First-principles data

## ZB InAs, +5.4% shear strain between [001] and [110]
r²SCAN results
remark: doubtful: the gap is so narrow that the bands may be crossed or inverted
theoretical smallest direct gap: 0.152 eV
expt.: unstrained InAs (sphalerite, F-43m): band gap = 0.36 eV (at Γ)

## Sc2AlN3 in Immm, +3% biaxial strain in the (001) plane
r²SCAN results
remark: doubtful
mean electron mass: 0.36 electron masses

## In2NSb in Cm, -2.4% uniaxial strain along [100]
GGA-PBEsol results
remark: doubtful: the average over energy may be far from the value at the Fermi level itself, and can even change the other way
density of states within about 0.2 eV of the Fermi level: 0.183 states/eV per atom

## Sc6CdB2Sb in P4/mmm, +2.4% uniaxial strain along [001]
GGA-PBEsol results
lattice constant a: 4.584 Å
lattice constant c: 9.508 Å
density: 4.367 g/cm³
mean distance to the nearest neighbour: 2.500 Å
shortest distance from Cd to its first shell of neighbours: 3.242 Å
longest distance from Cd to its first shell of neighbours: 3.295 Å